Q: What does DFT (r2SCAN) give for Mg0.5Zr0.5O0.91N0.39 deposited on GaN (remark: a learned potential made the glass)?
A: The insulator density is 4.284 g/cc and the high-frequency dielectric constant of the insulator is 4.499.

Q: What does DFT (r2SCAN) give for Y0.7Al0.3O1.09N0.27 deposited on GaSb (remark: a learned potential made the glass; this method failed its lab check)?
A: The insulator density is 4.509 g/cc and the high-frequency dielectric constant of the insulator is 3.971.

Q: What does DFT (r2SCAN) give for La0.8Al0.2O1.5 deposited on InGaAs2 (remark: a learned potential made the glass; this method failed its lab check)?
A: The insulator density is 5.614 g/cc and the high-frequency dielectric constant of the insulator is 3.909.

Task: estimate the DFT (r2SCAN) result for Ta0.9Ga0.1O2.4 deposited on 4H-SiC (remark: a learned potential made the glass).
Answer: insulator density 6.617 g/cc and high-frequency dielectric constant of the insulator 3.832

Task: estimate the DFT (r2SCAN) result for Mg0.9Ga0.1O1.05 deposited on GaN (remark: a learned potential made the glass).
Answer: insulator density 3.166 g/cc and high-frequency dielectric constant of the insulator 2.950

Task: estimate the DFT (r2SCAN) result for Al2Zn2O5 deposited on GaN (remark: a learned potential made the glass).
Answer: insulator density 3.774 g/cc and high-frequency dielectric constant of the insulator 2.977

Task: estimate the DFT (r2SCAN) result for Al0.5Ta0.5O1.45N0.36 deposited on InP (remark: a learned potential made the glass; this method failed its lab check).
Answer: insulator density 5.864 g/cc and high-frequency dielectric constant of the insulator 3.934

Q: What does DFT (r2SCAN) give for La0.6Nb0.4O1.9 deposited on GaN (remark: a learned potential made the glass)?
A: The insulator density is 5.578 g/cc and the high-frequency dielectric constant of the insulator is 4.333.